gas-phase reaction MoHCl3(NCMe)2 → MoCl2(NCMe)2 + HCl, NCMe: acetonitrile by PBE0-D3(BJ) → absolute value of the TS imaginary frequency 55 1/cm, d(Mo-H) of the breaking bond in the transition state 2.016 angstrom, d(Mo-Cl) of the breaking bond in the transition state 3.307 angstrom, length of the incipient Cl-H bond at the first-order saddle point 1.410 angstrom